Calculated properties

- parallel-stacked bilayer BN (Ab Bc registry), biaxial strain of -2%, stacking sequence read from the bottom up, capital letters denote anions: r2SCAN+rVV10 (remark: not checked against measurements) VB edge position at K relative to E_vac on the upper side -5.894 eV, wavefunction weight on layer 1 from the bottom at the valence band edge E_v 100 %, wavefunction weight on layer 2 from the bottom at the valence band edge E_v 0.00 %
- doubly H-occupied O vacancy in amorphous indium zinc oxide (In/Zn = 1/1), no. of sampled sites that can trap electrons: 7, Fermi level position: CBM: r2SCAN (remark: a learned potential made the glass; not checked against measurements) fraction of sites for which q = +2 is the stable charge state 100 %
- hydroxylated α-cristobalite SiO2(101) (single silanols, 4.9 OH/nm²), C atom (in C6H20GeHfN3O3; bonded to 3 H and N; one of 6 alike) of the adsorbed product of the step Ge-O-H* + Hf(NMe2)4 → Ge-O-Hf(NMe2)3* + HNMe2 (earlier: GeCl4 binds at O-H and loses Cl as HCl, then H2O replaces the grafted group's Cl with OH, releasing HCl (three times)), surface coverage 0.61 nm⁻²: PBEsol ΔSCF on r2SCAN+rVV10 geometries (remark: its lab check passed, but had no case like this; the product may have lower forms) binding energy E_b of the carbon 1s level with respect to the vacuum level of the surface without adsorbates (calibrated to one measured line) 290.57 eV
- AlB2-type NbB2 in P6/mmm: r2SCAN+SOC + Boltzmann transport (remark: the same calculation in r2SCAN missed its lab check) electron mean free path λ along a at 295 K, from the ρλ product and the phonon-limited resistivity 6.19 nm, EMFP at 295 K, ∥ c (ρλ product / phonon-limited resistivity) 6.04 nm, current-weighted average electronic mean free path in the a direction at 295 K 6.82 nm, electron mean free path along [001], weighted by contribution to the current, at 295 K 6.68 nm
- clean (110) surface of tungsten, reaction CHO2* → H* + CO2 at a full inhibitor layer of HCOOH (bound by HCOOH → CHO2* + ½ H2; 7.4 per nm²), 1.48 nm² of surface per supercell: optB88-vdW//r2SCAN+rVV10 (remark: r2SCAN+rVV10 missed its lab check on layers' densities and losses; a higher saddle may lie on the way) E_a 1.61 eV
- amorphous oxide of In and Zn in the atomic ratio 1:3, O atom (bonded to 2 In and 2 Zn; 2.80 Å from the defect) at interstitial H (charge -1; as a hydroxyl; nearest metals Zn at 2.3 Å, Zn at 2.3 Å, Zn at 2.4 Å, Zn at 2.5 Å and Zn at 2.7 Å): LAK on r2SCAN geometries (remark: such values missed their lab check; a learned potential made the glass; it may ionize in a larger cell; metals trap two of the electrons, and in HSE06 such forms are almost never as stable as charge +1; includes a lasting rearrangement of the glass) oxygen-17 quadrupolar coupling C_Q -1.10 MHz
- reaction Ru(Me-amd)2(CO)2(g) + 8 O3(g) → Ru(s) + 4 CO2(g) + 4 HCN(g) + 2 CO(g) + 7 H2(g) + 8 O2(g), Me-amd: N,N'-dimethylacetamidinate: RPBE//rev-vdW-DF2 (remark: this method missed its lab check, putting depositions too far uphill) reaction energy from total electronic energies -19.66 eV, Gibbs reaction energy at 200 °C, all gases at 1 bar each -31.79 eV, Gibbs reaction energy at 300 °C, all gases at 1 bar each -33.96 eV, Gibbs reaction energy at 400 °C, all gases at 1 bar each -36.13 eV
- H interstitial near the m-HfO2(001)/a-SiO2 interface, 1.6 Å inside a-SiO2 from interface 1, coordinated by 1 O (q = +1) or 1 Si (q = -1): HSE06 (remark: one site in one model; includes a wider rearrangement of the stack; the H stays a proton, with its electrons on the stack's own atoms; this method missed its lab check) effective electron correlation energy, U_eff, of the defect in charge state 0 -2.31 eV